DFT results

According to r2SCAN+rVV10, amorphous Ge-doped HfO2 (8 cation % Ge) (remark: a learned potential made the glass) has a mean Born charge of Ge of 3.69 e, a mean Born charge of Hf of 5.00 e and a mean Born charge of O of -2.45 e.

According to r2SCAN+rVV10, a-SiBLaON (28.2 at.% Si, 7 at.% B, 6.2 at.% La, 23.4 at.% O and 35.2 at.% N) (remark: a learned potential made the glass) has a clamped-ion relative permittivity of 3.64 and a static dielectric constant κ of 9.67.

At the r2SCAN+rVV10 level, a-SiCaON (33.6 at.% Si, 2.5 at.% Ca, 52.4 at.% O and 11.5 at.% N) (remark: a learned potential made the glass; this method failed its lab check; its conductivities tend to be low) shows a kAF (T = 600 K) of 1.14 W/mK.

According to r2SCAN, a-AlZrHfON (22.4 at.% Al, 11.4 at.% Zr, 6.9 at.% Hf, 37.3 at.% O and 21.9 at.% N) (remark: a learned potential made the glass) has a dielectric constant κ (static) of 16.864.